PBEsol ΔSCF on r2SCAN geometries predicts that a vacancy of S next to interstitial H in 2H-MoS2 (P63/mmc) (2H polytype, at the measured lattice, charge +1, atom: S with 3 Mo at 2.39 to 2.41 Å, 4.0 Å from the defect) (remark: such values missed their lab check, which had only other elements; less sure, as charge may have moved towards the hole) has an E_B(S 2p) − E_B(S 2p, perfect crystal) of 0.44 eV.